ScSbO$_3$ [R3m] was studied in GGA-PBEsol, where its calculated band gap E$_g$ equals 3.25 eV. Pt$_3$Pd$_3$La$_4$Sr$_2$ [I4/mmm] was studied in GGA-PBEsol, where its average DOS within approximately ±0.4 eV of the Fermi level equals 0.558 states/eV per atom, its arithmetic mean of the Voigt and Reuss shear moduli equals 22.67 GPa, its Hill-averaged Young's modulus equals 61.37 GPa, its c$_{11}$ equals 101.5 GPa, its c$_{12}$ equals 59.16 GPa and its c$_{13}$ equals 49.03 GPa. Within LAK, Be$_4$CsP$_3$ [P4/mmm] is found to have a formation energy per atom of -0.42 eV per atom. ordered Mg$_{0.75}$Cd$_{0.25}$As$_2$ [C222] was studied in r²SCAN, where its calculated band gap E$_g$ equals 1.20 eV. Within GGA-PBEsol, BeZnS2 [Pmn21] is found to have a bulk modulus of 86 GPa. Within GGA-PBEsol, AuV [P4/nmm] is found to have a net spin moment of 0.20 μB/atom. Within r²SCAN+SOC, Ru5Ir [P-62m] (remark: doubtful) is found to have an average DOS within approximately ±0.2 eV of the Fermi level of 0.759 states/eV per atom. Within HSE, AuLa$_3$S$_6$ [P$\bar{1}$] (-3.6% biaxial strain parallel to (001), zero out-of-plane strain) is found to have a wavenumber of the lowest-lying optical phonon at the Brillouin zone centre (negative if imaginary) of 29.92 cm^-1.